Ni4LaSi (Cmmm), Hf dopant on a La site (Hf_La), 1 in 6 by r2SCAN → mean density of states in a window of roughly ±0.4 eV centred on EF 0.601 states/eV per atom
In3Se4 (R-3m), Hf substituting for In (6-fold site), 1 in 12 by rev-vdW-DF2 → mean density of states in a window of roughly ±0.4 eV centred on EF 0.337 states/eV per atom
Al2Cr3TaC2 (P3m1), neutral C vacancy (V_C) (next to 3 Cr and 3 Ta), 32-atom cell by optB88-vdW → mean density of states in a window of roughly ±0.4 eV centred on EF 0.704 states/eV per atom
AlMoHf6 (C2/m), neutral antisite Al on the Hf sublattice (Al_Hf) (12-fold site), 32-atom cell by r2SCAN → mean density of states in a window of roughly ±0.4 eV centred on EF 0.826 states/eV per atom
Bi4CuCdS8 (C2/m) by r2SCAN → mean density of states in a window of roughly ±0.4 eV centred on EF 0.270 states/eV per atom
InNbTa (I4mm), neutral antisite Nb on the Ta sublattice (Nb_Ta), 27-atom cell by HSEsol → mean density of states in a window of roughly ±0.4 eV centred on EF 0.582 states/eV per atom
Ag9Cu (Pmmm) by r²SCAN+SOC → mean density of states in a window of roughly ±0.4 eV centred on EF 0.252 states/eV per atom
Ni2TiSi6 (P-3m1), neutral Ni vacancy (V_Ni), 36-atom cell by HSE06 → mean density of states in a window of roughly ±0.4 eV centred on EF 0.286 states/eV per atom
RhTiSc (P4/nmm) by r2SCAN → mean density of states in a window of roughly ±0.4 eV centred on EF 0.851 states/eV per atom
Ti3Hf4CN6 (R3m), S dopant on a N site (S_N) (site 2 of 6), 5.56% S by r2SCAN → mean density of states in a window of roughly ±0.4 eV centred on EF 0.345 states/eV per atom
ZrNbGe2Sb2 (P4mm), neutral Zr vacancy, 24-atom cell by OFR2 → mean density of states in a window of roughly ±0.4 eV centred on EF 0.373 states/eV per atom
ZnPtSrBa (R3m), neutral antisite Sr on the Pt sublattice (Sr_Pt), 28-atom cell by PBEsol → mean density of states in a window of roughly ±0.4 eV centred on EF 0.805 states/eV per atom
AgCu2SbSe4 (I-42m), Bi substituting for Sb, 1 in 4 by r²SCAN+rVV10 → mean density of states in a window of roughly ±0.4 eV centred on EF 0.343 states/eV per atom
In8IrLa2 (P4/mmm) by r²SCAN+SOC → mean density of states in a window of roughly ±0.4 eV centred on EF 0.388 states/eV per atom
Cu3NiO6 (Cmmm) by r2SCAN → mean density of states in a window of roughly ±0.4 eV centred on EF 0.306 states/eV per atom, degree of spin polarisation around EF -11.09 %, maximum site-projected spin moment 0.949 Bohr magnetons
Ca3Tl4Al2 (C2/m) by BEEF-vdW → mean density of states in a window of roughly ±0.4 eV centred on EF 0.416 states/eV per atom
SnNb (Cmcm) by r²SCAN+D3(BJ) → mean density of states in a window of roughly ±0.4 eV centred on EF 0.512 states/eV per atom
Ag2Mo5 (I4/mmm), Cu dopant on an Ag site (Cu_Ag), 1 in 10 by PBEsol → mean density of states in a window of roughly ±0.4 eV centred on EF 0.738 states/eV per atom
ZrCl (zirconium monochloride), two-dimensional (2D) nanosheet by r²SCAN+SOC → mean density of states in a window of roughly ±0.4 eV centred on EF 0.446 states/eV per atom
AlCoLa (Pbcm), Pd dopant on a Co site (Pd_Co), 1 in 8 by r²SCAN-L → mean density of states in a window of roughly ±0.4 eV centred on EF 0.760 states/eV per atom
ordered BaIn3.5Al0.5 (P-4m2), neutral Ba vacancy (V_Ba), 30-atom cell by HSE06 → mean density of states in a window of roughly ±0.4 eV centred on EF 0.267 states/eV per atom
CoFeBaP2 (I-4m2), neutral Fe vacancy (V_Fe), 25-atom cell by HSE06 → mean density of states in a window of roughly ±0.4 eV centred on EF 0.304 states/eV per atom
Ca3GeN (Pm-3m), Si substituting for Ge, 1 in 8 by HSE06 → mean density of states in a window of roughly ±0.4 eV centred on EF 0.550 states/eV per atom
TiHf5C6 (P-3m1), neutral C vacancy (V_C) (site 2 of 3), 36-atom cell by HSE06 → mean density of states in a window of roughly ±0.4 eV centred on EF 0.110 states/eV per atom